DFT results

With r2SCAN+SOC, we obtain for NbPt3 (space group I4/mmm) an electronic DOS in a window of about ±0.4 eV centered on the Fermi energy of 0.525 states/eV per atom.
With DFT-r2SCAN, we obtain for Re substituting for W in WAl5 (space group P6322) (25% Re) an electronic DOS in a window of about ±0.4 eV centered on the Fermi energy of 0.195 states/eV per atom.
With DFT-HSE06, we obtain for Nb₂PtSi₂ (space group P4/mbm) an electronic DOS in a window of about ±0.4 eV centered on the Fermi energy of 0.427 states/eV per atom.
Calculations on BaAlGe (space group P6₃/mmc) with optB88-vdW yield an electronic DOS in a window of about ±0.4 eV centered on the Fermi energy of 0.505 states/eV per atom.
Calculations on a neutral bismuth-on-silver antisite defect (Bi_Ag) in PtAgBi₆ (space group R3̄) (supercell of 32 atoms) with DFT-HSE06 yield an electronic DOS in a window of about ±0.4 eV centered on the Fermi energy of 0.453 states/eV per atom.
Calculations on Y6ZnTe2 (space group P-62m) with SCAN+rVV10 yield an electronic DOS in a window of about ±0.4 eV centered on the Fermi energy of 1.172 states/eV per atom.
With HISS, we obtain for silicon-site arsenic (As_Si) (site 3 of 5) in Si₅C (space group P2/m) (sublattice concentration 1/20) an electronic DOS in a window of about ±0.4 eV centered on the Fermi energy of 0.076 states/eV per atom.
Calculations on Nb₂TiGe₂ (space group P4/mbm) with MS1 yield an electronic DOS in a window of about ±0.4 eV centered on the Fermi energy of 0.381 states/eV per atom.
Calculations on a neutral tungsten-on-ruthenium antisite defect (W_Ru) (site 1 of 3) in Sc₄WRu₅ (space group P4/mmm) (supercell of 40 atoms) with DFT-r2SCAN yield an electronic DOS in a window of about ±0.4 eV centered on the Fermi energy of 0.641 states/eV per atom.
Calculations on MoWRe₂S₄Te₄ (space group Cm) with SOGGA11 yield an electronic DOS in a window of about ±0.4 eV centered on the Fermi energy of 0.214 states/eV per atom.
With DFT-PBEsol, we obtain for Zr2PdAu (space group P4/mmm) an electronic DOS in a window of about ±0.4 eV centered on the Fermi energy of 0.975 states/eV per atom.
Calculations on U₄SbPN₄ (space group Cmmm) with rVV10 yield an electronic DOS in a window of about ±0.4 eV centered on the Fermi energy of 1.381 states/eV per atom, a spin polarization around the Fermi energy of 91.23 %, a largest on-site spin moment of 1.251 μB and an energy of mixing ΔE_mix (reference states: U₂SbN₂ and U₂PN₂, both in space group I4/mmm) of 24.45 meV atom⁻¹.